ReW₃C₄ in P-6m2 / DFT-r2SCAN / weight gain in the first step of nickel uptake 2.5 %